DFT results

When AlBNAs (space group R3m) is calculated with DFT-r2SCAN, the mean electron effective mass is 0.35 m_e.
We ran DFT-PBEsol on BaS$_{3}$ (barium trisulfide) (space group P$\bar{4}$2$_{1}$m) (biaxial ε$_{∥}$ = -2%, (110) plane) and found that its longitudinal speed of sound in a polycrystal is 4.526 km/s, its transverse speed of sound in a polycrystal is 2.616 km/s and its elastic Debye temperature is 303.8 K.
When PtCu$_{3}$ (space group Pm$\bar{3}$m) (-1.2% axial strain in the [001] direction) is calculated with PET-OMat-S (machine-learned potential) (remark: without LO-TO splitting), the highest zone-center phonon frequency is 228 cm-1.
When Ta2C (P-3m1) is measured, a = 3.1, c = 4.93 Å (hexagonal) and the density is 15 g/cm³. We ran DFT-PBEsol on anti-CdI2-type ditantalum carbide and found that its lattice constant a is 3.095 Å, its lattice constant c is 4.921 Å, its density is 15.21 g/cm³, its mean distance to the nearest neighbour is 2.178 Å, its shortest distance from Ta to its first shell of neighbours is 2.178 Å and its longest distance from Ta to its first shell of neighbours is 2.178 Å.